Computed values

Formula; Symmetry; Case; Functional; Remark; Surface energy γ [J m⁻²]
antifluorite Rb2O(110); Fm-3m; thickness t = 19.0 Å; DFT-HSE06; -; 0.3
SrAu5Zn intermetallic; I-4m2; (100) facet, thickness t = 3.6 Å; DFT-r2SCAN; -; 1.0
ZrTiSi2 (zirconium titanium silicide); Pmn21; (100) facet, thickness t = 7.4 Å; DFT-PBEsol; -; 2.1
MnAu4Ag intermetallic; P4/mmm; (110) facet, thickness t = 9.5 Å; MACE-MPA-0 (machine-learned potential); not the ground state; 0.7
K2Po; Fm-3m; (111) surface, 9.6 Å film; DFT-HSE06; -; 0.1
MoNiB2; P21/m; (010) surface, 4.5 Å film; r2SCAN+rVV10; -; 3.6
Ni8ZnSi2 (nickel zinc silicide); Immm; (001) facet, thickness t = 10.6 Å; DFT-r2SCAN; -; 2.5
Pd3AuSn2Sb6 (palladium gold tin antimonide); R-3; (0001) facet, thickness t = 3.8 Å; DFT-PBEsol; -; 0.5
KAuO2; Cmcm; (100) surface, 10.8 Å film; DFT-PBEsol; -; 0.2
V2IrC; R3m; (11-20) surface, 5.6 Å film; DFT-r2SCAN; -; 3.3
Ti3TaMo8 intermetallic; Immm; (001) facet, thickness t = 14.3 Å; r2SCAN+SOC; doubtful: it includes the strain energy of another functional's geometry; 3.8
LaYRhCu intermetallic; F-43m; (110) facet, thickness t = 9.9 Å; PET-OMAD-S (machine-learned potential); -; 0.8